Computed values

Q: What does DFT (PBE) give for vacancy-ordered double perovskite Rb$_{2}$PtBr$_{6}$ (constrained to the K$_{2}$PtBr$_{6}$ lattice) (remark: doubtful)?
A: The mean electronic relative permittivity is 3.987 and the long-wavelength refractive index (mean over directions) is 1.997.

Q: What does DFT (PBE) give for Ga2AlPAs2 (Imm2) (+1% biaxial strain in the (001) plane) (remark: doubtful)?
A: The mean electronic relative permittivity is 11.67 and the long-wavelength refractive index (mean over directions) is 3.416.